Computed values

1. flake-C13 adsorbed on Ir(111), flake-C13: three fused rings of six bare carbon atoms, around one that they share: rev-vdW-DF2 shortest bond from adsorbate C to surface Ir 1.99 Å, longest C-C bond length within the adsorbate 1.50 Å